First-principles data

formula & symmetry & system & method & remark & result \\
\hline
Al$_{3}$O$_{3}$N with an amorphous structure & - & one Ne atom, static, min.-energy site, 1 cell, d(center–nearest atom) = 2.22 Å in pristine glass, min. contact d(Ne···O) = 2.39 Å & r²SCAN+rVV10 & a learned potential made the glass & Bader charge of Ne -0.06 e; largest displacement of an atom of the glass 0.18 Å; strain energy of the glass 0.11 eV \\
GaAs & - & $\mathrm{Ir_{Ga}}$ defect, total magnetic moment 0 μB for q = +2 and 1 μB for q = +1 & DFT-HSE06 & such energies were too low in their lab check & vertical emission energy if radiative (electron capture at charge +2) 1.08 eV; vertical photoionization energy (hole release from charge +2) 0.27 eV \\
β-Si$_{3}$N$_{4}$(10$\bar{1}$0) surface terminated with 4.5 NH$_{2}$ and 4.5 NH per nm² & - & band of the scissor of NH2 bonded to Si (2 modes per cell) at the reacting site before the step N-H* + SiMe3(NMe2) → N-SiMe3* + HNMe2, 1.3 nm² surface cell & DFT-PBEsol & not checked against measurements & infrared intensity (per cell, field normal to the surface) 34 km/mol \\
a Si vacancy near the interface of HfO2/SiO2 on Si(001) & - & 4.4 Å into the Si from interface 1, the upper (001) face of Si against SiO2, at a site bonded to 4 Si & HISS & one site in one model; the defect moves or rebonds away from this site; a nearby site is lower; a lower state of another sort isn't counted; not converged with the cell's size; a broken-symmetry spin state; the same calculation in HSE06 missed its lab check & transition level above valence band of Si (+2/0) 0.22 eV \\
SiH$_{2}$I$_{2}$* dissociating to SiH$_{2}$I* + I* on Co/Si-terminated CoSi(100) at 3.2 Me-amd/nm² & - & 1.56 nm² cell, Me-amd: N,N'-dimethylacetamidinate & RPBE//rev-vdW-DF2 & the layer has a lower arrangement that the search missed; the saddle has no imaginary mode on a rigid slab; any barrier to entering the layer is left out; the saddle is mainly another motion than the bond's breaking & energy of the transition state relative to the gas-phase reactant 1.84 eV \\
H interstitial near the interface between Al$_{2}$O$_{3}$ and In-terminated InAs(001) & - & 0.9 Å into the amorphous Al2O3 from interface 2, the lower cation-terminated (001) face of InAs against Al2O3, bonded to 1 O at charge +1, bonded to 1 Al at charge -1, Fermi level at the VBM of InAs, against H2 molecules & DFT-r2SCAN & one site in one model; not converged with the cell's size; its depth differs with its charge; not checked against measurements & formation energy (charge -1) 1.44 eV \\
CH$_{3}$N(CH$_{3}$)CH$_{2}$CHN(CH$_{3}$)CH$_{3}$ ligand loss, Co(CH$_{3}$N(CH$_{3}$)CH$_{2}$CHN(CH$_{3}$)CH$_{3}$)Cl$_{2}$* → CoCl$_{2}$* + CH$_{3}$N(CH$_{3}$)CH$_{2}$CHN(CH$_{3}$)CH$_{3}$*, on the Co/Si-terminated (110) face of CoSi$_{2}$ & - & - & rev-vdW-DF2 & this method missed its lab check; the barrier may be too low, as DFT didn't follow the whole path & activation barrier from the adsorbed reactant 0.44 eV \\
reaction Hf(N(CH3)2)3(NH3)* → Hf(N(CH3)2)3(NH2)* + H* on Hf/N-terminated HfN(100) & - & - & rev-vdW-DF2 & this method puts whole depositions too far uphill & reaction energy (each species adsorbed separately) -1.81 eV \\
tetragonal BaTiO3 & P4mm & Pb on Ba's site & DFT-HSE06 & the perfect host is probably unstable at 0 K & distance from the Pb atom to its nearest neighbour, O (charge 0) 2.45 Å; displacement of the Pb atom from the lattice site (charge 0) 0.35 Å \\
non-crystalline In–Ga–Zn oxide with [In]:[Ga]:[Zn] = 2:3:1 & - & Ga atom (bonded to 5 O at 1.83 to 2.10 Å), pristine structure from quench run 8 & HSE06 on r²SCAN geometries & such values missed their lab check; a learned potential made the glass & quadrupole coupling C_Q of ⁷¹Ga -26.7 MHz \\
reaction SiHF(SiH$_{3}$)$_{2}$ + HOCl → HCl + SiHF(SiH$_{3}$)(OSiH$_{3}$) in aqueous solution & - & in pure water, 1 M undissociated molecules, continuum solvation only & LC-ωPBE-D3(BJ)/SMD//B3LYP-D4 & checked against only a few measurements & Gibbs energy of reaction at 25 °C -435.6 kJ/mol \\
hexagonal La$_{2}$O$_{3}$ & #164 & lanthanum-vacancy-assisted migration of lanthanum-site scandium, path: the lowest for long-range travel within one plane, charge -3 & DFT-r2SCAN & not checked against measurements & migration barrier 1.77 eV \\